First-principles data

| Compound | Space group | System | Theory | Remark | Result |
|---|---|---|---|---|---|
| ReAl5 | Amm2 | - | DFT-HSE06 | - | atomic volume 15 Å^3/atom |
| ZrV2Mo3 | Cmmm | - | DFT-PBEsol | without LO-TO splitting | highest phonon wavenumber at q = 0 (without LO–TO splitting) 272 cm^-1 |
| Al2SiS | I-42d | - | DFT-PBEsol | - | lowest ω_opt(Γ) (< 0 if imaginary) 108.4 cm^-1; average κL at 300 K 21.11 W/(m·K); lattice thermal conductivity κ⊥ (normal to c) at 300 K 21.53 W/(m·K); c-axis phonon thermal conductivity κph at T = 300 K 20.29 W/(m·K); average κL at 300 K (isotopically pure) 21.25 W/(m·K); average ε∞ 10.31 |
| ordered Ga0.5Al0.5BP2 | Amm2 | - | vdW-DF2 | - | atomic volume 17 Å^3/atom |
| BiSbOS2 | P4/nmm | (001) plane strained biaxially by +3%, remaining dimensions unchanged | rSCAN | - | calculated bandgap energy 0.5 eV |
| SrCaSi | F-43m | - | PET-OMat-S (machine-learned potential) | - | shear modulus (VRH average) 19.78 GPa; polycrystalline Young's modulus (Hill) 49.20 GPa; c11 73.54 GPa; c12 11.20 GPa; c44 14.47 GPa; νH 0.244 |
| Ni2PdSn | P4/mmm | - | DFT-PBEsol | - | atomic volume 14 Å^3/atom |
| YLaInSn | F-43m | on the lattice of CaLaInSn | PET-OMat-S (machine-learned potential) | - | lowest ω_opt(Γ) (< 0 if imaginary) 95.96 cm^-1 |